First-principles data

At the optB86b-vdW level, a 5-layer stack of H-MoTe2 in AbA BcB CaC BcB AbA stacking (site letters run upward through the stack, cations lowercase and anions uppercase) (remark: not checked against measurements; sensitive to the choice of valence shells) shows a perpendicular separation of neighbouring atomic planes across the gap between layers 1 and 2 from the bottom of 3.445 Å, a perpendicular separation of neighbouring atomic planes across the gap between layers 2 and 3 from the bottom of 3.449 Å, a perpendicular separation of neighbouring atomic planes across the gap between layers 3 and 4 from the bottom of 3.449 Å and a perpendicular separation of neighbouring atomic planes across the gap between layers 4 and 5 from the bottom of 3.445 Å.

At the r2SCAN ΔSCF level, an O atom (neighbours Ga at 1.86 Å (which has 3 O), In at 2.01 Å (4 O), In at 2.15 Å (5 O); 2.48 Å from the defect) at an O vacancy holding one H (charge +1; as H on metal; the missing O was bonded to 2 In, 1 Ga and 1 Zn; nearest metals Ga at 1.9 Å, In at 2.3 Å, Zn at 2.5 Å, In at 2.7 Å and In at 3.9 Å) in amorphous indium gallium zinc oxide with an atomic ratio of In:Ga:Zn = 4:1:1 (remark: not checked against measurements; a learned potential made the glass; without the cell's charged background, about 0.2 eV higher per unit of positive charge) shows an E_B(O 1s) − ⟨E_B(O 1s, defect-free film)⟩ of 0.51 eV.

According to r2SCAN ΔSCF on r2SCAN+rVV10 geometries, an N atom (in C6H16NSi; bonded to 2 C and Si) of reacted SiH3(NiPr2) (split into C6H16ClNSi (with Cl from the slab, with no bond to the surface) and H (on Ge)) on dimerized (100) surface of Si0.5Ge0.5 with (2×1) periodicity and one chlorine atom adsorbed on each dimer atom (adsorbate coverage of 0.82 per nm²) (remark: not checked against measurements; one random arrangement of the alloy; other products may be lower) has a N 1s photoelectron binding-energy shift ΔE_b, taking N bonded to 2 C and Si in gaseous SiH3(NiPr2) as zero of -0.35 eV, a ground-state (initial-state) contribution to the N 1s CLS relative to N bonded to 2 C and Si in gas-phase SiH3(NiPr2) of 0.80 eV and a screening (final-state) component of the N 1s XPS shift relative to N bonded to 2 C and Si in free SiH3(NiPr2) molecules of -1.15 eV.

At the r2SCAN on HSE06 geometries level, Ru on Zr's site in monoclinic ZrO2 [P21/c] (charge -1, spin 1/2, about C1 symmetry, nucleus: O with 3 Zr at 2.13 to 2.28 Å and 1 Ru at 2.23 Å, 2.23 Å from the atom with the most spin) shows a nuclear quadrupole coupling constant of ¹⁷O of -2.03 MHz and a spin-up minus spin-down electron count in the atom's Voronoi cell of 0.013 electrons.

At the HSE06 ΔSCF on r2SCAN+rVV10 geometries level, an O atom (bonded to C, and to Hf of the surface; accepting an H bond from O) of intact adsorbed acetylacetone (enol) on (001) facet of monoclinic-phase HfO2, fluorinated to 7.6 bridging F per nm² (adsorbate coverage of 0.95 per nm²) (remark: its lab check passed, but had no case like this; one of several forms of this termination; the surface is metastable, as it has a lower form) shows an O 1s binding energy (referenced to the vacuum level of the adsorbate-free surface, calibrated to one measured line) of 538.30 eV and an O 1s chemical shift referenced to the substrate's own O 1s line of 1.82 eV.

According to RPBE on r2SCAN geometries, molybdenum diffusion by exchange with a vacancy in rhodium aluminide (RhAl) [Pm-3m, cubic] (on the Rh sublattice, in a pair with one Rh vacancy) (remark: not checked against measurements) has a solute–vacancy binding enthalpy at 0 K (positive when the pair is bound) of -0.06 eV.

According to HSE06 on r2SCAN geometries, an O atom (bonded to 2 In and 1 Ga at 1.83 to 2.18 Å) in amorphous indium gallium zinc oxide with an atomic ratio of In:Ga:Zn = 1:2:1 (defect-free, melt-quenched sample 5) (remark: such values missed their lab check; a learned potential made the glass) has an oxygen-17 quadrupolar coupling C_Q of 4.80 MHz.

At the PBEsol on r2SCAN geometries level, tungsten diffusion by exchange with a vacancy in trimolybdenum silicide (Mo3Si) [Pm-3n, cubic] (at a Mo lattice site with a paired Mo vacancy, rich limits bounded by the pure elements or by spontaneously forming vacancies, no competing compounds included) (remark: the same calculation in r2SCAN missed its lab check; an upper bound; diffusion in real samples may be far faster) shows a Q with thermal equilibrium vacancies (Mo-rich limit) of 5.52 eV and a Q with thermal equilibrium vacancies (Si-rich limit) of 5.03 eV.